formula & system & method & remark & net areal density of W atoms added per cycle at 100 °C [atoms/nm²] & net areal density of W atoms added per cycle at 300 °C [atoms/nm²] & net areal density of W atoms added per cycle at 400 °C [atoms/nm²] \\
\hline
thermal ALD of tungsten on W(110) from W(N(CH$_{3}$)$_{2}$)2((CH$_{3}$)$_{3}$CN)2, then CH$_{3}$CH$_{2}$I, then H$_{2}$ & doses: 10 Pa for 2 s then 100 Pa for 10 s then 100 Pa for 10 s, with 5 s purges & a mean-field microkinetic model on optB88-vdW//rev-vdW-DF2 (worse than guessing on published processes) & this model missed its lab check; the model has no sink for the precursor's carbon, so any that stays limits growth; no growth of W, with solid C favoured; that may be false, as this functional puts deposition too far uphill & 0.00 & 0.00 & 0.00 \\